{"formula": "MgPb3S4", "sg": "P4/mmm", "xc": "MS-B86bl", "volume [Å3/atom]": 25.2}
{"formula": "PbAs4Se7", "sg": "P-3m1", "xc": "hybrid DFT (HSE06)", "calculated bandgap [eV]": 0.72}
{"formula": "Al7P6Sb", "sg": "Cm", "xc": "DFT (r2SCAN)", "smallest first-neighbour distance of antimony [angstrom]": 2.585, "maximum distance from Sb to its first-shell neighbors [angstrom]": 2.622}
{"formula": "CrCo2S4", "sg": "I-42m", "xc": "rev-vdW-DF2", "ΔHf [eV atom⁻¹]": -0.58}
{"formula": "Hf3Ti3CN2", "sg": "P31m", "xc": "r2SCAN+D3(BJ)-ATM", "ΔHf [eV atom⁻¹]": -1.17}
{"formula": "Sn3Pb3C4Ge2", "sg": "Pmm2", "case": "-2% uniaxial strain along [100]", "xc": "WC", "calculated bandgap [eV]": 0.00}
{"formula": "Cd3ZnSSe3", "sg": "P3m1", "case": "-0.75% uniaxial strain along [1-100]", "xc": "MACE-MPA-0 (machine-learned potential)", "energy relative to the unstrained structure [meV/atom]": 0.176, "uniaxial stress (tension positive) [GPa]": -0.274}
{"formula": "Pt2Ge3Se5", "sg": "R-3m", "case": "at 12 GPa", "xc": "DFT (r2SCAN)", "volume [Å3/atom]": 17.8}
{"formula": "Al2Ca2S5", "sg": "P-3m1", "xc": "MN12-SX", "calculated bandgap [eV]": 3.02}
{"formula": "NbVO4", "sg": "P-42_1m", "xc": "DFT (PBEsol)", "net spin moment [μB per atom]": 0.33}
{"formula": "C2H4N2O2", "sg": "P2_1/c", "xc": "r2SCAN+D3(BJ)", "orientationally averaged effective hole mass (harmonic average) [m0]": 2.655}
{"formula": "Al5N3As2", "sg": "Cm", "xc": "DFT (r2SCAN)", "average Al-site bond length (first coordination sphere) [angstrom]": 1.962}